formula; space group; system; theory; remark; result
water-solvated [Sr(SO4)(H2O)7] complex; -; "dodecahedral, singlet, ligand bound by 1 sulfuryl O; ligand, in any protonation state: sulfate"; ωB97M-V/SMD//B3LYP-D4 with no outer waters; -; "intrinsic atomic orbital charge on Sr 1.78 e; intrinsic atomic orbital charge on the SO4 ligand -1.74 e; mean intrinsic atomic orbital charge per water ligand -0.01 e; intrinsic atomic orbital charge on the most positive H 0.425 e"
non-crystalline InGaZnO4; -; "O atom (neighbours Zn at 1.93 Å (which has 4 O), Ga at 1.96 Å (4 O), Zn at 2.01 Å (5 O), In at 2.21 Å (6 O); 2.51 Å from the defect) at interstitial H (charge -1; as H on metal; nearest metals Ga at 1.7 Å, Zn at 1.7 Å, Zn at 2.8 Å, Ga at 3.1 Å and Zn at 3.2 Å)"; LAK ΔSCF on r2SCAN geometries; "not checked against measurements; a learned potential made the glass; usually not the lowest form at this charge; without the cell's charged background, about 0.2 eV higher per unit of positive charge"; core-level O 1s binding-energy shift (relative to its element's mean in the defect-free film) -0.57 eV
the Σ19 (331)[1-10] symmetric tilt grain boundary in bcc Nb; -; -; RPBE; "the same calculation in r2SCAN missed its lab check; may depend on the cell's size"; grain boundary energy 1.103 J/m²
atomic O adsorbed on fluorinated α-Al2O3(0001), with 15.3 bridging F per nm²; -; coverage 0.73 per nm²; RPBE-D3//r2SCAN+rVV10; "not checked against measurements; at best metastable, as a reacted form is lower in r2SCAN+rVV10"; "adsorption energy (negative if bound) -0.07 eV; adsorption energy (against half a free O2 molecule) 2.82 eV"
bcc Mo Σ5 (210)[001] symmetrical tilt grain boundary with Re impurity; -; 1 solute atom per 0.89 nm²; RPBE; only its sign in r2SCAN was checked against measurements; Rice-Wang change in the work of separation per solute atom (negative if embrittling) (solute left where the cleavage finds it) 0.27 eV
3C-SiC:P (F-43m, [P] = 3.0×10²¹ cm⁻³, 6.25% of C sites); -; periodic dopant array, charge state q = 0, cell fixed to the undoped r2SCAN lattice, local symmetry -43m; r2SCAN; not checked against measurements; "mean nearest-neighbor distance of P 2.144 Å; displacement of P from the lattice site 0.00 Å; mean nearest-neighbor distance of the replaced atom in the undoped host 1.887 Å"
*CH3CNCH3 → *CH3NCCH2 + *H over Ru(10-11); -; -; r2SCAN+rVV10//rev-vdW-DF2; the same calculation in rev-vdW-DF2 missed its lab check; activation barrier from the adsorbed reactant 0.39 eV
GeAsSe; Pnna, orthorhombic; point defect Cu_i; r2SCAN+rVV10 with HSE06 band edges; "not converged with the cell's size; a lower state may be missing; less sure for a partly filled d or f shell"; "transition level above valence band (+1/-1) 1.90 eV; transition level below conduction band (+1/-1) 0.37 eV"
tetragonal (P42/nmc) HfO2 doped with Sn on 6.25% of the cation sites, plus uncompensated vacancies on 1.56% of the O sites; -; 0 GPa, Hf30Sn2O63 quasirandom supercell, single configuration; r2SCAN+rVV10; the tetragonal cell is distorted, and is tetragonal only on average; volume per cation site 33.24 Å³
Co(PF3)4 adsorbed on Co/Si-terminated CoSi(100) precovered with 12.8 Si per nm²; -; 1.56 nm² cell; rev-vdW-DF2; this method missed its lab check on clean surfaces; formation energy (against Co(s), HF(g), PH3(g) and H2(g)) -8.78 eV
isolated neutral P–Re atom pair; -; lowest-lying state found, central collision (b = 0), energy in the centre-of-mass frame; scalar-relativistic CCSD(T); "not checked against measurements; lacks spin-orbit coupling, which matters here"; "distance of closest approach (at 1 eV) 1.679 Å; distance of closest approach (at 3 eV) 1.622 Å; distance of closest approach (at 10 eV) 1.491 Å; distance of closest approach (at 30 eV) 1.304 Å; distance of closest approach (at 100 eV) 1.042 Å; distance of closest approach (at 300 eV) 0.810 Å"
NO* dissociation to N* and O* on the Co(0001) surface; -; -; harmonic transition-state theory on RPBE//rev-vdW-DF2; -; "log10 of the forward rate constant in s⁻¹ (200 °C) 0.2; log10 of the forward rate constant in s⁻¹ (300 °C) 2.4; log10 of the forward rate constant in s⁻¹ (400 °C) 3.9; log10 of the backward rate constant in s⁻¹ (300 °C, per site at unit coverages) -7.9"
Si-Si bond cleavage in Si(OH)3-SiH3 (a cluster model of silicon) by HF in aqueous solution; -; 1 further explicit water, etchant at 1 mol/L, associative path; LC-ωPBE-D3(BJ)/SMD//B3LYP-D4; "this method missed its lab check; the change with temperature is unreliable"; log10 of the Eyring rate per bond in s⁻¹ (80 °C, 1 mol/L of etchant) -5.4
CCN* dissociation into CN* and C* on the Al-terminated RuAl(100) surface; -; -; rev-vdW-DF2; -; "C-C distance in the transition state (breaking bond) 1.98 Å; magnitude of the transition state's imaginary frequency (rigid slab) 379 cm-1; net Bader charge on the adsorbate in the transition state -2.70 e; zero-point correction to the forward barrier -0.08 eV"
indium gallium oxide (amorphous, 3 In per 1 Ga); -; In atom (bonded to 6 O at 2.04 to 2.36 Å), defect-free, melt-quenched sample 1; r2SCAN; "such values missed their lab check, which had only other elements; a learned potential made the glass"; "quadrupole coupling C_Q of ¹¹⁵In -319 MHz; field-gradient asymmetry η 0.79"
4H-silicon carbide; P63mc, hexagonal; Cl_C-V_Si, 4H polytype, charge +1, spin 1, on the hexagonal site of Si and the quasi-cubic site of C, about Cs symmetry, nucleus: Si with 4 C at 1.83 to 1.91 Å, 3.18 Å from the atom with the most spin, mean of 2 alike; r2SCAN on HSE06 geometries; -; net spin on the atom (in its Voronoi cell) 0.001 electrons